disilicon dinitride oxide (Cmc21), nitrogen monovacancy (VN), -2 charge state, S = 1/2, symmetry close to C1 | PBEsol on HSE06 geometries | total spin-up minus spin-down population of the N atoms 0.22 electrons | total spin-up minus spin-down population of the O atoms 0.12 electrons | total spin-up minus spin-down population of the Si atoms 0.67 electrons